DFT results

tetragonal CaB2C2 [I4/mcm]; r2SCAN; shear modulus: 103 GPa; Young's modulus: 248 GPa
hexagonal Mn3Fe2Si3 [P6_3/mcm], transition: Curie; r2SCAN linear response; mean-field Curie temperature by linear response: 1256 K; Curie-Weiss temperature by linear response: 1102 K
NaCaBr3 [R-3]; diffusion Monte Carlo on cohesion (with LDA's fixed nodes); cohesive energy by diffusion Monte Carlo: 3.59 eV per atom
(301)-oriented tetragonal LiAu4F5 surface [I4]; r2SCAN+rVV10; surface energy: 0.22 J/m²
K6Si2OS6 [P21/c]; HSE06; theoretical band gap: 4.33 eV
orthorhombic InAsSe3 [Cmc2_1]; rev-vdW-DF2; formation energy: -0.31 eV per atom
hexagonal Fe6Ga2B [P-62m]; PBEsol+DMFT at 600 K with a fixed double counting; magnetic ions' share of the states at the poorer edge of the gap by DMFT, taken as 0 if there is no gap or a wide band sets it: 0.00 %
monoclinic SrV4O8 [P2_1/c]; r2SCAN+U; shear modulus: 41 GPa; Young's modulus: 113 GPa